| Formula | Space group | Case | Method | Remark | Result |
|---|---|---|---|---|---|
| intermetallic MgTiPtZn | #216 | - | SOGGA11 | - | volume 16.2 Å³/atom |
| KGeO₆I | #149 | +2.4% uniaxial strain along [1-100], other dimensions held | PBEsol | - | energy relative to the unstrained cell 4.841 meV/atom; uniaxial stress, positive in tension 4.312 GPa |
| VMnF₆ (vanadium manganese fluoride) | #148 | - | PBEsol | not the ground state | bulk modulus 13 GPa |
| intermetallic TaNbRu₂ | #74 | - | TM | - | density of states within about 0.4 eV of the Fermi level 0.904 states/eV per atom; energy of mixing from TaRu and NbRu in the Cmmm structure 0.387 meV/atom |
| chalcopyrite CuGaSe₂ | - | - | CHGNet 0.3.0+D3(BJ) (machine-learned potential) | - | lowest optical phonon at the zone centre (negative if imaginary) 15.90 cm⁻¹ |
| Zr₂Ta₂CoIrSi₄ | #21 | - | r2SCAN | - | volume 16.2 Å³/atom |
| K₃GeSe₃ | #12 | -2.4% biaxial strain in the (010) plane | PBEsol | - | volume 29.9 Å³/atom |
| Si7C | P-4m2 | -1.6% biaxial strain in the (110) plane | GFN1-xTB (tight binding) | - | volume 18.5 Å³/atom |
| Ba₂CaMgZn₂Se₆ | #12 | - | r2SCAN | - | volume 26.5 Å³/atom |
| Sc2TeS | R3m | +1% biaxial strain in the (11-20) plane | vdW-DF | doubtful: the average over energy may be far from the value at the Fermi level itself, and can even change the other way | density of states within about 0.2 eV of the Fermi level 0.299 states/eV per atom |
| Pb₂SSe | #115 | - | HSE06 | doubtful | hole mass (harmonic mean over directions) 0.557 m_e |
| LiBaScP₂ (lithium barium scandium phosphide) | #119 | - | PBEsol on HSE06 bands+SOC | - | electron mobility at 300 K (mean over directions) 68.70 cm²/(V s); electron mobility at 300 K (in the basal plane) 57.15 cm²/(V s); electron mobility at 300 K (along c) 91.82 cm²/(V s); hole mobility at 300 K (mean over directions) 27.20 cm²/(V s); hole mobility at 300 K (in the basal plane) 21.94 cm²/(V s); hole mobility at 300 K (along c) 37.73 cm²/(V s) |
| intermetallic TaNb₃Mo₄ | #47 | -0.8% uniaxial strain along [010] | r2SCAN | - | longest distance from Mo to its first shell of neighbours 2.803 Å; mean transverse strain 0.287 % |
| Ba₆HfO₈ (barium hafnium oxide) | #225 | - | r2SCAN | - | volume 20.8 Å³/atom |
| MoP | P-6m2 | - | PBEsol+DMFT | - | largest lasting moment of a d shell in the paramagnet 0.078 μB; largest instantaneous moment of a d shell 1.714 μB; mass enhancement of the quasiparticles 1.089 |
| FrInS₂ (francium indium sulfide) | #15 | - | PET-MAD-S 1.6 (machine-learned potential) | - | volume 36.3 Å³/atom |
| intermetallic Hf₂WGa₃ | #166 | - | PBEsol | - | energy of formation -0.36 eV/atom |
| AuGaTe₂ (gold gallium telluride) | #122 | - | HISS | - | volume 29.5 Å³/atom |
| TiSi₄TaC₆ | #156 | -1.2% biaxial strain in the (10-10) plane | r2SCAN | - | lattice constant c 15.68 Å; density 5.089 g/cm³; mean distance to the nearest neighbour 1.903 Å; shortest distance from C to its first shell of neighbours 1.844 Å; longest distance from C to its first shell of neighbours 2.132 Å; strain normal to the (10-10) plane 0.617 % |
| intermetallic SrCa₂Ag | #99 | - | PET-OMat-S (machine-learned potential) | without LO-TO splitting | top optical phonon 143 cm-1 |
| Sn₂Ge₃Si₃ | #35 | - | r2SCAN | - | bulk modulus 70 GPa |
| intermetallic RuAu₃ | #221 | - | PET-OMat-S (machine-learned potential) | - | lowest optical phonon at the zone centre (negative if imaginary) 78.81 cm⁻¹ |
| beta-HfMo₂O₈ | #15 | +2% biaxial strain in the (001) plane, other dimensions held | PBEsol | - | energy relative to the unstrained cell 7.857 meV/atom; mean in-plane stress, positive in tension 4.681 GPa |
| intermetallic BaCaHg₂Al₂ | #164 | - | r2SCAN | - | density 6.504 g/cm³; mean distance to the nearest neighbour 2.987 Å; lattice constant a 4.777 Å; lattice constant c 8.173 Å; mean distance from the Ca site to its 12 nearest neighbours 3.193 Å |
| Hg₄SSeTe₂ | #121 | - | r2SCAN | without LO-TO splitting | top optical phonon 228 cm-1 |
| Ir₂Ni₂GeSi | #99 | - | HSE06 | - | lowest optical phonon at the zone centre (negative if imaginary) 69.10 cm⁻¹ |
| MgZn3S2Te2 | Amm2 | - | r2SCAN | - | hole mass (harmonic mean over directions) 0.362 m_e |
| AgCuAlTe₃ (silver copper aluminum telluride) | #1 | - | optB86b-vdW | doubtful: it includes the strain energy of another functional's geometry | energy of formation -0.18 eV/atom |
| Ga₂Al₃P₄As | #44 | -2.4% biaxial strain in the (010) plane | r2SCAN | - | lowest optical phonon at the zone centre (negative if imaginary) 81.56 cm⁻¹; mean electronic relative permittivity 8.245; long-wavelength refractive index (mean over directions) 2.871 |
| Ga₄S₄TeSe | #44 | - | PBEsol | - | transverse speed of sound in a polycrystal 2.192 km/s; elastic Debye temperature 247.2 K |
| intermetallic La₂Ag | #139 | - | PBEsol | - | energy of formation -0.14 eV/atom |
| La₃O₄Br | #123 | - | r2SCAN | - | density 5.795 g/cm³; mean distance to the nearest neighbour 2.498 Å; lattice constant a 4.107 Å; lattice constant c 9.525 Å; mean distance from the La site to its first shell of neighbours 2.415 Å |